At the PET-OMAD-S (machine-learned potential) level, Mo2RuAl in P4mm shows an incompressibility of 224 GPa.
According to PET-MAD-S 1.6 (machine-learned potential), orthorhombic ZnSnPAs in I212121 has an incompressibility of 62 GPa.
According to GGA-PBEsol, vacancy-ordered double perovskite cesium hexachlorotellurate(IV) has an incompressibility of 11 GPa.
According to GGA-PBEsol, rhombohedral SrPdBr6 in R-3 has an incompressibility of 27 GPa.
At the GGA-PBEsol level, double perovskite Ba2MgTeO6 shows an incompressibility of 125 GPa.
At the PET-OMat-S+D3(BJ) (machine-learned potential) level, trigonal Cd3ZnSTe3 in P3m1 shows an incompressibility of 45 GPa.
According to GGA-PBEsol, tetragonal SrNiRuGe2 in I-4m2 has an incompressibility of 90 GPa.
According to BEEF-vdW, Hf6MoWCo4 in I4/mmm has an incompressibility of 163 GPa.
At the Stillinger-Weber (force field) level, rhombohedral Hg3CdSe2Te2 in R3m shows an incompressibility of 47 GPa.
According to GGA-PBEsol, rhombohedral Mg2Hg2Se3Te in R3m has an incompressibility of 45 GPa.
According to GGA-PBEsol, MgCd2AsClI2 in Pm has an incompressibility of 19 GPa.
According to HSE06+D3(BJ), trigonal Nb2SnSe6 in P-3m1 has an incompressibility of 52 GPa.